Relaxed structures from a DFT study of interstitial O near the interface of HfO2/SiO2 on Si(110)

They can include metastable forms and reference structures, such as a clean host or a free molecule. Learned potentials proposed many of the starting structures, and made any amorphous part.

A periodic cell (H4Hf34O131Si122, charge -2), relaxed in r2SCAN:
291
Lattice="10.8885 0 0 0 11.549 0 -0.6497 0.8591 35.8661" pbc="T T T"
Si 2.43 5.899 0.191
Si 6.787 4.011 0.34
Si 8.043 6.049 0.281
Si 1.21 7.955 0.334
Si 6.74 8.03 0.273
Si 2.568 9.912 0.27
Si 7.944 10.085 0.355
Si 6.535 0.425 0.535
Si 8.134 2.102 0.52
Si 2.618 2.186 0.481
Si 1.26 0.283 0.566
Si 1.135 3.991 0.555
Si 3.956 6.011 2.096
Si 5.33 7.954 2.192
Si 3.916 9.85 2.236
Si 5.385 4.115 2.265
Si 9.356 6.023 2.279
Si 10.746 7.955 2.29
Si 9.356 9.898 2.285
Si 10.788 0.216 2.45
Si 5.211 0.256 2.405
Si 9.457 2.144 2.428
Si 3.962 2.231 2.386
Si 10.717 4.1 2.459
Si 2.607 6.012 4.119
Si 6.674 4.105 4.229
Si 8.02 6.024 4.21
Si 1.207 7.92 4.22
Si 6.631 7.923 4.174
Si 2.58 9.824 4.201
Si 8.008 9.835 4.218
Si 1.263 0.221 4.309
Si 6.654 0.215 4.258
Si 7.995 2.147 4.263
Si 2.557 2.187 4.267
Si 1.221 4.12 4.327
Si 10.713 0.192 6.15
Si 5.279 4.06 6.126
Si 3.913 5.982 6.108
Si 9.36 5.995 6.145
Si 5.275 7.888 6.094
Si 3.93 9.812 6.141
Si 5.267 0.193 6.154
Si 3.932 2.14 6.166
Si 9.367 2.135 6.186
Si 10.713 4.066 6.225
Si 10.736 7.893 6.153
Si 9.363 9.818 6.153
Si 7.971 5.953 8.039
Si 6.601 7.872 8.027
Si 1.206 11.714 8.027
Si 2.543 2.097 8.064
Si 7.981 2.092 8.1
Si 6.621 4.024 8.059
Si 2.557 5.926 8.071
Si 1.202 7.868 8.085
Si 2.558 9.786 8.071
Si 7.962 9.777 8.057
Si 6.611 11.723 8.075
Si 1.183 4.021 8.157
Si 9.375 5.93 9.92
Si 5.21 7.83 9.928
Si 10.662 11.659 9.856
Si 9.369 2.049 10.013
Si 3.846 2.085 10.016
Si 5.254 3.965 9.977
Si 3.887 5.885 10.035
Si -0.179 7.849 9.995
Si 3.879 9.769 10.039
Si 9.316 9.753 9.983
Si 5.221 11.698 9.969
Si 10.679 3.999 10.078
Si 1.085 11.647 11.741
Si 2.307 2.097 11.843
Si 6.787 3.922 11.783
Si 8.005 5.91 11.782
Si 6.634 7.803 11.772
Si 1.208 7.776 11.9
Si 7.973 9.747 11.928
Si 6.614 11.696 11.852
Si 8.072 1.97 11.968
Si 2.509 5.851 11.982
Si 2.484 9.756 11.979
Si 0.962 3.995 12.142
Si 5.316 4.001 13.518
Si 5.101 0.361 13.608
Si 3.764 2.255 13.598
Si 5.332 7.925 13.678
Si -0.164 11.633 13.688
Si 4.029 5.923 13.798
Si 9.434 9.69 13.816
Si 4.056 9.848 13.771
Si 8.932 5.593 13.883
Si 0.021 7.938 13.885
Si 9.185 1.77 14.094
Si 10.372 3.796 14.126
O 9.97 6.734 14.454
O 1.199 11.709 14.69
H 7.77 5.533 14.813
H 5.82 0.64 14.857
O 6.351 8.258 14.946
O 3.22 2.686 15.148
O 5.58 3.846 15.201
O 1.053 8.175 15.173
O 3.456 5.388 15.3
O 8.72 9.357 15.292
O 8.182 1.386 15.392
O 3.882 9.669 15.433
O 0.184 4.143 15.64
Si 4.056 3.94 15.828
Si 7.239 9.182 15.909
O 6.766 10.722 16.168
Si 1.262 11.586 16.279
Si 7.553 0.527 16.618
Si 0.968 8.753 16.662
O 0.401 10.274 16.698
Si 3.484 9.98 16.936
O 2.74 11.426 16.919
O 0.567 1.294 16.955
Si -0.178 4.477 17.157
O 9.36 5.373 17.329
O 7.167 8.44 17.341
O 2.439 8.792 17.345
O 4.023 3.854 17.434
O 6.496 1.384 17.54
O 8.746 11.629 17.64
O -0.021 7.972 17.654
O 1.018 5.232 17.969
O 10.367 3.186 18.086
O 4.57 10.007 18.152
Si 0.469 1.966 18.393
Si 8.628 5.752 18.69
O 7.033 5.87 18.667
O 1.922 2.347 19.033
Si 6.506 1.791 19.11
O 8.976 7.33 19.136
Hf 6.847 7.942 19.166
Si 10.484 7.986 19.203
O 7.292 3.163 19.341
Hf 3.647 3.714 19.339
Hf 9.139 11.126 19.469
O -0.093 0.996 19.607
Si 1.233 5.526 19.567
O 4.765 7.922 19.663
Si 4.234 9.507 19.673
O 5.003 2.048 19.773
O 2.821 5.567 19.801
O 10.382 9.425 19.948
O 7.709 9.624 19.881
O 7.268 0.616 19.984
O 0.571 6.963 19.981
O 8.993 4.998 20.085
O 2.737 9.828 20.144
O 0.576 4.363 20.481
O 5.015 4.795 20.508
Hf 6.994 4.562 20.713
O 5.225 10.112 20.8
O 6.697 6.732 21.021
Hf 1.619 1.481 21.064
O 2.999 2.97 21.153
Hf 4.5 6.655 21.413
O 9.055 11.291 21.522
Hf 6.926 10.774 21.601
O 3.181 12.045 21.801
Hf 10.099 4.686 21.913
Hf 4.596 2.116 21.977
O 3.093 7.978 22.021
O 0.73 11.208 21.987
O 6.395 3.074 22.062
O 9.549 7.44 22.081
Hf 2.494 10.015 22.142
Hf 9.998 9.434 22.215
O 8.073 5.032 22.532
O 7.813 9.218 22.602
O 5.673 12.022 22.627
O 9.458 2.89 22.673
O 1.024 2.171 22.829
O 3.407 5.59 22.796
Hf 7.738 7.134 22.807
O 0.947 8.789 22.942
O 0.527 5.561 22.994
O 5.608 7.42 23.107
Hf 10.152 0.885 23.214
Hf 1.791 6.991 23.448
O 3.761 2.91 23.734
Hf 7.595 2.93 23.735
O 3.787 10.038 23.768
O 8.245 0.989 23.879
O 9.805 10.499 23.883
O 5.984 4.71 24.446
Hf 4.018 4.846 24.531
Hf 4.882 8.512 24.621
O 6.295 10.144 24.62
Hf 4.979 11.697 24.57
Hf 1.913 2.31 24.74
O 6.061 1.897 24.785
O 8.345 6.75 24.751
O 3.335 7.144 24.836
O 0.196 1.155 25.006
O 3.138 0.787 25.259
O 2.081 4.295 25.271
O 0.691 6.827 25.362
Hf 8.289 10.562 25.39
O 7.967 3.542 25.638
Hf 7.16 5.47 26.009
O 5.874 7.108 26.001
O 9.724 9.241 26
Hf 9.806 7.361 26.12
O 8.882 12.049 26.476
O 3.898 5.436 26.648
O 4.518 9.262 26.604
O 5.283 11.833 26.634
Hf 6.451 2.369 26.729
Hf 1.756 5.694 26.803
O 1.603 2.068 26.887
Hf -0.098 12.09 27.045
O 7.378 9.849 27.054
O 4.406 2.592 27.174
O 8.586 6.163 27.329
Hf 3.265 0.818 27.413
O 6.238 4.301 27.398
O 1.748 10.86 27.376
Hf 4.469 7.361 27.463
O 0.15 4.689 27.566
O 2.455 7.568 27.61
Hf 5.745 10.227 27.921
O -0.118 7.44 27.984
Hf 1.126 9.064 28.267
Hf 4.406 4.2 28.422
O 6.813 1.693 28.518
O -0.431 1.782 28.477
O 2.466 4.571 28.473
O -0.501 10.475 28.463
Hf 1.04 3.063 28.715
O 5.381 8.519 28.935
Hf 9.779 5.7 28.984
O 4.908 6.079 29.028
O 4.31 11.463 29.013
O 2.64 1.852 29.261
O 8.024 11.322 29.614
O 8.262 4.647 29.724
Si 9.487 10.657 29.812
Si 7.312 1.191 29.958
O 0.204 4.379 30.127
O 1.733 8.994 30.076
O 4.692 3.317 30.308
O 9.158 9.184 30.284
Hf 4.114 1.166 30.601
O 8.353 2.215 30.618
O 9.751 6.776 30.641
Hf 5.364 7.231 30.645
O 6.041 0.934 30.914
O -0.508 11.496 30.855
Si 8.182 3.765 31.071
O 7.229 7.538 31.066
Si 8.788 7.929 31.212
O 3.995 8.424 31.351
Si 2.4 8.5 31.493
O 0.429 2.329 31.583
Si 0.067 3.919 31.701
Si 5.195 4.059 31.721
O 4.828 5.608 31.704
O 6.795 3.922 31.872
O 1.813 7.044 31.881
Si -0.229 0.918 32.107
O 9.403 4.105 32.102
O 3.299 11.775 32.102
O 1.121 4.674 32.654
O 9.033 8.401 32.734
O 2.005 9.518 32.669
O 4.431 3.106 32.806
O 9.292 1.16 32.92
Si 2.285 11.04 33.14
O 0.866 11.796 33.06
Si 1.299 6.22 33.175
O -0.182 6.654 33.611
Si 9.61 7.732 34.078
Si 9.003 1.208 34.514
Si 4.38 3.09 34.454
O 2.282 6.455 34.453
O 2.757 10.987 34.689
O 8.184 2.551 34.913
O 2.836 3.115 34.919
O 5.157 4.446 34.911
O 8.438 6.952 34.86
H 5.191 8.869 34.942
O 8.232 11.384 34.91
O 5.067 1.723 34.994
O -0.574 8.877 34.971
O -0.442 1.322 35.189
H -0.452 4.685 35.271

A periodic cell (H4Hf34O131Si122, charge -2), relaxed in r2SCAN:
291
Lattice="10.8885 0 0 0 11.549 0 -0.6497 0.8591 35.8661" pbc="T T T"
Si 2.413 5.904 0.182
Si 6.767 4.016 0.319
Si 8.021 6.056 0.254
Si 1.195 7.962 0.321
Si 6.716 8.036 0.254
Si 2.554 9.917 0.262
Si 7.921 10.087 0.342
Si 6.516 0.427 0.524
Si 8.113 2.106 0.503
Si 2.598 2.189 0.465
Si 1.116 3.995 0.532
Si 1.242 0.286 0.555
Si 3.936 6.016 2.084
Si 5.367 4.122 2.245
Si 5.313 7.959 2.179
Si 3.899 9.856 2.224
Si 9.331 6.031 2.253
Si 10.723 7.965 2.267
Si 9.333 9.906 2.268
Si 10.767 0.224 2.433
Si 5.19 0.264 2.392
Si 3.941 2.239 2.369
Si 9.436 2.152 2.408
Si 10.693 4.109 2.431
Si 2.585 6.028 4.097
Si 6.634 0.228 4.239
Si 2.529 2.2 4.246
Si 7.973 2.159 4.239
Si 6.653 4.117 4.208
Si 8.001 6.034 4.188
Si 1.184 7.931 4.189
Si 6.615 7.933 4.161
Si 2.554 9.833 4.18
Si 7.986 9.848 4.2
Si 1.243 0.233 4.289
Si 1.199 4.134 4.295
Si 5.235 0.213 6.126
Si 10.701 0.212 6.135
Si 3.903 2.162 6.146
Si 5.255 4.08 6.105
Si 3.887 6.004 6.083
Si 9.338 6.008 6.123
Si 5.256 7.908 6.077
Si 10.717 7.909 6.118
Si 3.904 9.828 6.114
Si 9.34 9.837 6.136
Si 9.345 2.152 6.161
Si 10.699 4.08 6.195
Si 6.568 0.198 8.044
Si 6.592 4.041 8.041
Si 7.93 5.969 8.006
Si 1.188 7.892 8.038
Si 6.575 7.894 8.014
Si 2.546 9.807 8.046
Si 7.916 9.815 8.021
Si 1.202 11.738 8.009
Si 2.534 2.123 8.062
Si 7.941 2.104 8.065
Si 1.167 4.039 8.124
Si 2.534 5.945 8.054
Si 10.661 11.692 9.836
Si 9.343 5.952 9.873
Si 5.209 7.843 9.938
Si 10.622 7.905 9.879
Si 9.269 9.818 9.937
Si 3.841 2.116 10.025
Si 9.32 2.05 9.97
Si 5.259 3.997 9.984
Si 10.623 4 10.003
Si 3.864 5.903 10.023
Si 3.87 9.787 10.016
Si 5.213 11.724 9.965
Si 1.093 11.694 11.723
Si 6.812 3.963 11.776
Si 2.287 5.894 11.804
Si 8.041 5.943 11.781
Si 6.667 7.829 11.766
Si 1.089 7.866 11.764
Si 8.057 1.997 11.947
Si 2.318 2.143 11.867
Si 2.446 9.766 11.931
Si 7.978 9.786 11.928
Si 6.598 11.72 11.859
Si 0.893 3.99 12.056
O 2.922 6.108 13.315
Si 5.057 0.35 13.603
Si 3.788 2.312 13.637
Si 5.427 3.975 13.576
Si -0.123 7.76 13.747
Si 5.432 7.979 13.709
Si 4.026 9.818 13.706
Si -0.153 11.701 13.671
Si 9.23 5.971 13.793
Si 9.471 9.684 13.818
Si 9.182 1.878 14.082
Si 10.382 3.957 14.116
Si 4.311 5.946 14.136
O 1.213 11.853 14.662
H 5.774 0.511 14.875
H 8.239 6.184 14.891
O 6.42 8.423 14.946
O 3.332 2.76 15.212
O 5.799 3.653 15.224
O 0.797 7.817 15.162
O 8.801 9.41 15.325
O 8.224 1.454 15.403
O 3.796 9.594 15.353
O 0.221 4.188 15.635
O 3.914 5.412 15.663
Si 4.336 3.845 15.966
Si 7.323 9.261 15.954
O 6.85 10.79 16.226
Si 1.263 11.53 16.226
O 0.415 10.166 16.419
Si 0.879 8.621 16.545
Si 7.625 0.604 16.652
Si 3.417 9.85 16.873
O 2.715 11.316 16.901
O 0.562 1.157 17.03
Si -0.12 4.475 17.169
O 2.36 8.652 17.217
O 9.419 5.367 17.374
O 7.236 8.46 17.354
O 6.545 1.43 17.568
O 4.297 3.641 17.554
O -0.11 8.017 17.654
O 8.822 11.704 17.669
O 1.084 5.233 17.962
O 10.447 3.162 18.063
O 4.514 9.856 18.076
Si 0.515 1.926 18.417
Si 8.665 5.735 18.728
O 7.072 5.864 18.671
O 1.969 2.316 19.048
Si 6.534 1.796 19.147
O 9.001 7.308 19.203
Hf 6.884 7.928 19.17
Si 10.497 7.997 19.22
O 7.327 3.161 19.388
Hf 3.69 3.679 19.402
Hf 9.166 11.14 19.496
Si 1.289 5.539 19.561
Si 4.239 9.459 19.639
O -0.064 1.006 19.663
O 4.8 7.885 19.685
O 5.046 2.014 19.845
O 2.877 5.558 19.796
O 0.634 6.986 19.949
O 7.753 9.617 19.868
O 7.31 0.609 19.992
O 10.412 9.432 19.971
O 9.024 4.97 20.114
O 2.753 9.788 20.138
O 0.619 4.386 20.476
O 5.046 4.771 20.564
O 5.256 10.123 20.709
Hf 7.026 4.547 20.762
O 6.736 6.713 21.037
Hf 1.655 1.451 21.092
O 3.032 2.938 21.195
Hf 4.533 6.638 21.436
O 9.071 11.286 21.546
Hf 6.94 10.745 21.578
O 3.212 12.01 21.823
Hf 10.141 4.65 21.924
Hf 4.632 2.088 22.039
O 3.119 7.96 22.031
O 0.755 11.188 22.006
O 6.428 3.056 22.101
O 9.589 7.436 22.101
Hf 2.522 9.989 22.147
Hf 10.026 9.426 22.227
O 8.122 5.017 22.564
O 7.825 9.199 22.584
O 5.718 11.977 22.635
O 9.485 2.857 22.677
O 1.048 2.151 22.848
O 3.421 5.581 22.815
Hf 7.774 7.126 22.816
O 0.551 5.541 23.01
O 0.976 8.777 22.955
O 5.638 7.408 23.119
Hf 10.176 0.867 23.237
Hf 1.812 6.978 23.463
O 3.769 2.914 23.771
Hf 7.633 2.911 23.761
O 3.822 10.019 23.77
O 8.286 0.982 23.936
O 9.815 10.475 23.898
O 5.997 4.712 24.462
Hf 4.03 4.842 24.555
Hf 4.916 8.498 24.636
O 6.33 10.121 24.645
Hf 5.007 11.673 24.585
O 6.073 1.888 24.78
Hf 1.937 2.301 24.765
O 8.36 6.762 24.768
O 3.356 7.143 24.848
O 0.22 1.133 25.025
O 3.164 0.772 25.278
O 2.088 4.291 25.296
O 0.705 6.82 25.371
Hf 8.316 10.553 25.42
O 7.98 3.535 25.66
Hf 7.174 5.468 26.02
O 5.889 7.102 26.022
O 9.771 9.248 26.035
Hf 9.824 7.363 26.133
O 8.899 12.038 26.512
O 4.54 9.264 26.618
Hf 6.451 2.366 26.733
O 3.903 5.439 26.667
O 5.321 11.835 26.651
Hf 1.76 5.692 26.824
O 1.619 2.057 26.903
O 7.405 9.822 27.076
Hf -0.078 12.079 27.064
O 4.409 2.592 27.173
O 8.603 6.16 27.339
Hf 3.285 0.809 27.425
O 6.241 4.304 27.401
O 1.765 10.853 27.393
Hf 4.48 7.362 27.478
O 0.158 4.671 27.577
O 2.469 7.572 27.619
Hf 5.772 10.219 27.938
O -0.09 7.415 27.991
Hf 1.136 9.059 28.272
Hf 4.415 4.198 28.427
O 6.813 1.729 28.535
O -0.411 1.768 28.501
O 2.474 4.57 28.493
O -0.489 10.464 28.478
Hf 1.053 3.056 28.728
Hf 9.789 5.691 28.991
O 4.914 6.076 29.041
O 5.392 8.517 28.954
O 4.333 11.46 29.025
O 2.657 1.846 29.273
O 8.023 11.337 29.594
O 8.264 4.652 29.738
Si 9.476 10.65 29.808
Si 7.316 1.203 29.964
O 0.207 4.37 30.138
O 1.739 8.994 30.083
O 4.705 3.314 30.309
O 9.104 9.181 30.261
Hf 4.125 1.163 30.613
O 8.362 2.22 30.628
O 9.762 6.784 30.637
Hf 5.363 7.223 30.66
O 6.054 0.935 30.927
O -0.523 11.474 30.867
Si 8.183 3.768 31.083
O 7.23 7.504 31.088
Si 8.783 7.924 31.204
O 3.997 8.42 31.366
Si 2.401 8.497 31.499
O 0.423 2.319 31.592
Si 0.066 3.91 31.71
Si 5.196 4.054 31.724
O 4.82 5.6 31.717
O 6.796 3.921 31.884
O 1.81 7.039 31.876
Si -0.238 0.907 32.109
O 9.404 4.107 32.115
O 3.295 11.767 32.104
O 1.119 4.669 32.663
O 9.042 8.416 32.718
O 2.001 9.51 32.676
O 4.422 3.091 32.794
O 9.28 1.153 32.915
Si 2.279 11.036 33.14
O 0.858 11.788 33.064
Si 1.293 6.22 33.171
O -0.188 6.658 33.607
Si 9.604 7.74 34.064
Si 4.362 3.084 34.441
O 2.275 6.462 34.448
Si 8.983 1.207 34.504
O 2.753 10.989 34.689
O 8.421 6.965 34.837
O 8.162 2.551 34.897
O 2.816 3.112 34.903
O 5.136 4.443 34.894
H 5.161 8.88 34.927
O 8.21 11.384 34.898
O 5.046 1.718 34.986
O -0.585 8.886 34.958
O -0.465 1.324 35.183
H -0.468 4.687 35.246

A periodic cell (H4Hf34O131Si122), relaxed in r2SCAN:
291
Lattice="10.8885 0 0 0 11.549 0 -0.6497 0.8591 35.8661" pbc="T T T"
Si 2.41 5.837 0.143
Si 6.72 7.949 0.24
Si 2.556 9.849 0.229
Si 6.767 3.94 0.332
Si 8.03 5.975 0.261
Si 1.19 7.895 0.301
Si 7.907 10.014 0.315
Si 2.59 2.117 0.444
Si 1.237 0.206 0.542
Si 6.5 0.355 0.498
Si 8.106 2.026 0.498
Si 1.114 3.925 0.507
Si 3.935 5.941 2.062
Si 5.315 7.883 2.165
Si 3.895 9.777 2.207
Si 9.34 9.827 2.245
Si 5.363 4.046 2.258
Si 9.348 5.956 2.26
Si 10.737 7.891 2.268
Si 10.777 0.144 2.438
Si 5.186 0.183 2.377
Si 9.45 2.074 2.393
Si 3.939 2.158 2.353
Si 10.708 4.032 2.42
Si 2.606 5.961 4.096
Si 6.629 7.869 4.145
Si 6.651 0.161 4.213
Si 2.554 2.133 4.246
Si 8.002 2.091 4.235
Si 6.673 4.044 4.212
Si 8.016 5.969 4.198
Si 1.202 7.865 4.192
Si 2.58 9.767 4.184
Si 8.007 9.783 4.188
Si 1.26 0.159 4.291
Si 1.22 4.065 4.282
Si 5.293 0.173 6.12
Si 3.945 2.109 6.137
Si 5.297 4.035 6.117
Si 3.926 5.953 6.082
Si 9.381 5.96 6.127
Si 5.294 7.864 6.082
Si 10.756 7.87 6.132
Si 3.949 9.787 6.113
Si 9.373 9.785 6.123
Si 10.743 0.163 6.152
Si 9.385 2.103 6.156
Si 10.743 4.039 6.199
Si 7.983 5.956 8.027
Si 1.242 7.876 8.042
Si 6.625 7.872 8.024
Si 7.993 9.789 8.045
Si 1.246 11.712 8.029
Si 6.647 11.728 8.033
Si 2.591 2.104 8.058
Si 8.02 2.1 8.08
Si 1.224 4.021 8.123
Si 6.648 4.018 8.051
Si 2.594 5.936 8.057
Si 2.608 9.785 8.057
Si 9.493 5.97 9.881
Si 5.253 7.844 9.939
Si -0.166 11.701 9.87
Si 5.28 11.722 9.935
Si 3.901 2.095 10.016
Si 9.413 2.087 9.991
Si 5.305 4.001 9.982
Si 3.914 5.9 10.042
Si -0.11 7.928 9.955
Si 3.927 9.81 10.035
Si 9.357 9.803 9.963
Si -0.125 4.013 10.07
Si 7.891 5.952 11.496
Si 2.387 2.135 11.845
Si 6.851 3.933 11.83
Si 1.286 7.873 11.838
Si 6.696 7.896 11.823
Si 1.123 11.71 11.772
Si 6.644 11.728 11.818
Si 8.117 1.973 11.948
Si 8.055 9.822 11.936
Si 2.537 5.912 11.993
Si 2.552 9.842 11.976
Si 1.039 4.018 12.133
Si 5.366 4.09 13.548
Si 5.166 0.417 13.597
Si 3.842 2.315 13.605
Si 5.363 7.982 13.723
Si -0.136 11.704 13.727
Si 4.051 5.984 13.818
Si 0.048 7.916 13.779
Si 4.104 9.916 13.788
Si 9.483 9.7 13.851
Si 9.172 1.841 14.086
Si 10.48 3.813 14.162
Si 9.785 6.047 14.557
H 8.318 6.292 14.721
O 1.212 11.87 14.697
H 5.942 0.695 14.803
O 6.386 8.323 14.947
O 3.305 2.746 15.128
O 1.067 8.212 15.068
O 5.63 3.941 15.204
O 3.49 5.436 15.291
O 8.754 9.329 15.286
O 8.207 1.453 15.379
O 3.93 9.718 15.416
O 0.233 3.66 15.67
Si 4.103 4 15.87
O -0.187 6.013 15.895
Si 7.273 9.229 15.956
O 6.833 10.788 16.111
Si 1.256 11.621 16.296
O 0.411 10.267 16.534
Si 7.598 0.586 16.644
Si 0.954 8.739 16.594
Si 3.475 9.988 16.933
O 2.748 11.435 16.885
Si -0.193 4.66 16.99
O 0.524 1.233 17.053
O 2.435 8.78 17.253
O 4.056 3.901 17.449
O 9.121 5.131 17.38
O 7.159 8.487 17.36
O 6.524 1.434 17.535
O -0.044 8.071 17.644
O 8.782 11.652 17.633
O 10.464 3.32 18.046
O 0.981 5.324 17.972
O 4.554 10.003 18.137
Si 0.453 2.072 18.409
Si 8.562 5.693 18.724
O 6.967 5.895 18.737
O 1.941 2.364 19.041
Si 6.5 1.829 19.125
O 8.97 7.298 19.092
Hf 6.853 7.948 19.212
Si 10.457 8.003 19.192
O 7.269 3.204 19.37
Hf 3.612 3.75 19.375
Hf 9.152 11.176 19.498
O -0.133 1.105 19.644
Si 1.196 5.559 19.558
O 4.764 7.934 19.668
Si 4.227 9.513 19.675
O 4.99 2.065 19.773
O 2.792 5.587 19.805
O 10.347 9.446 19.943
O 7.715 9.646 19.89
O 7.265 0.637 19.97
O 0.562 7.012 19.984
O 2.727 9.831 20.131
O 8.944 5.024 20.159
O 0.552 4.406 20.502
O 4.981 4.807 20.561
Hf 6.963 4.58 20.773
O 5.221 10.137 20.784
Hf 1.596 1.505 21.065
O 6.68 6.763 21.06
O 2.984 2.992 21.171
Hf 4.479 6.676 21.437
O 9.037 11.316 21.535
Hf 6.917 10.788 21.603
O 3.163 12.056 21.789
Hf 10.079 4.694 21.939
Hf 4.581 2.117 21.977
O 3.076 7.997 22.033
O 0.711 11.223 21.975
O 6.379 3.068 22.088
O 9.524 7.455 22.1
Hf 2.474 10.03 22.138
Hf 9.982 9.441 22.218
O 8.045 5.043 22.589
O 7.784 9.237 22.612
O 5.656 12.026 22.635
O 9.435 2.894 22.697
O 1.003 2.182 22.835
O 3.379 5.607 22.812
Hf 7.72 7.151 22.842
O 0.929 8.806 22.943
O 0.5 5.582 23.024
O 5.583 7.417 23.137
Hf 10.13 0.895 23.223
Hf 1.766 7.008 23.461
O 3.75 2.905 23.739
Hf 7.58 2.936 23.76
O 3.767 10.05 23.766
O 8.228 0.988 23.899
O 9.785 10.501 23.886
O 5.965 4.704 24.472
Hf 3.999 4.843 24.533
Hf 4.848 8.521 24.631
O 6.271 10.145 24.643
Hf 4.966 11.702 24.575
Hf 1.896 2.309 24.737
O 6.051 1.895 24.814
O 8.323 6.774 24.787
O 3.303 7.151 24.862
O 0.181 1.151 25.012
O 3.121 0.787 25.262
O 2.064 4.292 25.276
O 0.662 6.839 25.386
Hf 8.273 10.568 25.395
O 7.955 3.544 25.665
Hf 7.14 5.472 26.026
O 5.853 7.106 26.017
O 9.729 9.268 26.023
Hf 9.782 7.384 26.145
O 8.858 12.053 26.491
O 4.489 9.255 26.616
O 5.253 11.82 26.644
Hf 6.452 2.363 26.749
O 3.882 5.427 26.654
Hf 1.738 5.694 26.797
O 1.589 2.063 26.885
Hf -0.119 12.077 27.045
O 7.368 9.845 27.068
O 4.399 2.578 27.193
Hf 3.248 0.808 27.405
O 6.229 4.293 27.423
O 8.565 6.168 27.356
O 1.732 10.852 27.378
Hf 4.447 7.354 27.466
O 0.127 4.687 27.57
O 2.432 7.559 27.618
Hf 5.726 10.22 27.915
O -0.144 7.443 28.016
Hf 1.118 9.058 28.263
Hf 4.382 4.196 28.411
O 6.812 1.638 28.527
O -0.436 1.76 28.492
O 2.443 4.577 28.478
O -0.51 10.464 28.475
Hf 1.03 3.055 28.686
O 5.352 8.517 28.948
Hf 9.767 5.69 28.978
O 4.887 6.073 29.038
O 4.289 11.449 29.022
O 2.628 1.853 29.268
O 8.25 4.64 29.743
O 8.038 11.3 29.685
Si 9.505 10.64 29.833
Si 7.307 1.168 29.977
O 0.186 4.338 30.134
O 1.742 8.996 30.078
O 4.691 3.308 30.305
O 9.208 9.168 30.332
Hf 4.102 1.153 30.581
O 8.342 2.202 30.638
Hf 5.356 7.231 30.632
O 9.755 6.737 30.673
O 6.027 0.929 30.93
O -0.456 11.464 30.87
O 7.226 7.533 31.047
Si 8.173 3.753 31.08
Si 8.786 7.897 31.204
O 3.996 8.413 31.39
Si 2.401 8.495 31.483
O 0.433 2.307 31.647
Si 0.052 3.891 31.699
Si 5.194 4.055 31.701
O 4.826 5.602 31.719
O 6.79 3.907 31.898
O 1.807 7.036 31.877
Si -0.214 0.886 32.117
O 9.394 4.079 32.126
O 3.284 11.773 32.114
O 1.112 4.651 32.658
O 1.984 9.496 32.677
O 4.421 3.098 32.796
O 8.991 8.339 32.755
O 9.283 1.096 32.914
Si 1.306 6.192 33.146
Si 2.279 11.019 33.126
O 0.855 11.778 33.126
O -0.15 6.636 33.664
Si 9.592 7.676 34.071
Si 4.356 3.043 34.417
O 2.298 6.398 34.444
Si 8.96 1.138 34.481
O 2.767 10.936 34.691
O 8.132 2.476 34.897
O 2.814 3.045 34.906
O 5.112 4.391 34.942
O 8.448 6.861 34.879
H 5.158 8.776 34.923
O 8.182 11.312 34.879
O 5.04 1.675 34.98
O 10.251 8.832 35.002
O -0.525 1.252 35.239
H -0.491 4.604 35.244
